Calculations on a Ga atom (neighbours O at 1.82, 1.85 and 1.86 Å; nearest metal Zn at 2.97 Å; 2.07 Å from the defect) with the most spin in its sphere at an O vacancy holding two H (charge +1; as one H on metal and a hydroxyl; the missing O was bonded to 2 Ga and 2 Zn; nearest metals Zn at 1.7 Å, Ga at 1.9 Å, Ga at 2.3 Å, Zn at 2.5 Å and Ga at 3.4 Å) in amorphous In-Ga-Zn-O (In:Ga:Zn = 1:3:2) with LAK on r2SCAN geometries (remark: a learned potential made the glass; it may ionize in a larger cell; this form is never the stable one in HSE06) yield a s-like net spin within the atom's PAW radius of 0.066 electrons, a p-projected spin density integrated over the atomic PAW sphere of 0.081 electrons and a spin-up minus spin-down d occupation in the atom's PAW sphere of 0.016 electrons.
Calculations on the homogeneous gas-phase silylation step ZrCl<sub>4</sub> + SiHCl<sub>3</sub> → Zr(SiCl<sub>3</sub>)Cl<sub>3</sub> + HCl with ωB97M-V//ωB97X-D3(BJ) yield a transmission coefficient κ (Eckart tunneling, highest TS, 100 °C) of 1.1, a transmission coefficient κ (Eckart tunneling, highest TS, 200 °C) of 1.1, a transmission coefficient κ (Eckart tunneling, highest TS, 300 °C) of 1 and a transmission coefficient κ (Eckart tunneling, highest TS, 400 °C) of 1.
With r2SCAN, we obtain for interstitial O in amorphous InGaZnO4 of low density (5.53 g/cm³) (charge 0, as a peroxide ion, with O bonded to Zn at 2.06 Å, Ga at 2.23 Å, In at 2.43 Å, and O bonded to Zn at 2.03 Å, In at 2.19 Å) (remark: a learned potential made the glass) a length of the O-O bond of 1.496 Å, a highest local vibrational mode frequency of the defect (harmonic, frozen host) of 831 cm^-1 and a mean atoms-in-molecules (AIM) charge of that oxygen of -0.70 e.
With r2SCAN+rVV10, we obtain for rock-salt MgO with 1 Be for Mg in 16 formula units ((001) film at 0% biaxial strain, space group R3m) (remark: not checked against measurements) an average distance from Mg to its bonded neighbors of 2.087 Å, a d<sub>min</sub> of Mg bonds of 2.029 Å, a Mg effective coordination number of 5.9, a largest Mg displacement magnitude u<sub>max</sub> from ideal positions of 0.09 Å, an average distance from Be to its bonded neighbors of 1.671 Å and a d<sub>min</sub> of Be bonds of 1.671 Å.